With AM05, we obtain for cassiterite (tin dioxide) (+3% biaxial strain in (001), no Poisson relaxation) an effective mass of electrons of 0.17 m0. When unstrained SnO2 (P42/mnm) is measured, the electron mass is 0.3 m_e (density-of-states).